r²SCAN run on (100) Sr2MnO3Cl surface [No. 129], 7.7 Å thick film finished: surface energy γ = 0.82 J m⁻²
HSE run on InGaSb2 [No. 31] (remark: doubtful: it includes the strain energy of another functional's geometry) finished: formation energy = -0.23 eV/atom
r²SCAN run on RbScCr2O8 [C2/m], neutral Sc vacancy, 48-atom cell (remark: doubtful: the cell, or its vacuum, may be too small for this result) finished: net spin magnetic moment per cell = 1 μB, largest atomic spin magnetic moment = 0.109 μB
r²SCAN run on Cu2Al3 [No. 164] finished: DOS near E_F (about ±0.4 eV) = 0.225 states/eV per atom
HSE12s run on Pb6SnS3Se4 [P1], neutral Pb vacancy (site 2 of 6), 28-atom cell finished: computed widest band gap in the vicinity of the Fermi level = 0.706 eV, computed energy gap between occupied and unoccupied states = 0.706 eV
r2SCAN+rVV10 run on Mn2IrAl [F-43m], neutral Mn-on-Ir antisite, 32-atom cell finished: DOS near E_F (about ±0.4 eV) = 0.388 states/eV per atom, spin polarization near E_F = -4.61 %, net spin magnetic moment per cell = 64.7 μB, largest atomic spin magnetic moment = 3.965 μB
HSE run on (001) Mg5MnPt6 surface [No. 71], 6.2 Å thick film finished: computed electronic band gap = 0.00 eV
LDA run on Al16P10SiAs5 [No. 1], dopants close together (remark: doubtful: it includes the strain energy of another functional's geometry) finished: E(pair) − E(isolated defects) = -0.405 eV